m-ZrO2 (-101) slab in vacuum (P21/c, 16 cation layers), bare
functional: r²SCAN+rVV10
remark: this method missed its lab check
deviation of the cation interplanar spacing d_7,8 from its bulk value (planes indexed from the surface, averaged over the two film surfaces): 0.0 %
deviation of the cation interplanar spacing d_8,9 from its bulk value (planes indexed from the surface, averaged over the two film surfaces): 0.0 %

free-standing Hf0.5Zr0.5O2 slab (parent phase: tetragonal P42/nmc, orientation: (100), cation layers: 16), indexed on a 3.6 × 3.6 × 5.2 Å cell, Hf and Zr in alternate planes, bare
functional: r²SCAN+rVV10
remark: this method missed its lab check
deviation of the cation interplanar spacing d_7,8 from its bulk value (planes indexed from the surface, averaged over the two film surfaces): -4.8 %
deviation of the cation interplanar spacing d_8,9 from its bulk value (planes indexed from the surface, averaged over the two film surfaces): 4.4 %

polar o-phase (Pca21) HfO2 (101) film with 8 layers of metal ions and vacuum on both sides, polar axis c, with 4 H2O taken up on each face and 1 × (H⁺ taken off on the positive face and H⁺ added on the negative face) per 36 Å² cell
functional: r²SCAN+rVV10
remark: not checked against measurements
relaxation of the metal-layer spacing d_7,8 compared with the bulk crystal (first layer on the positive side of the polarization): -1.7 %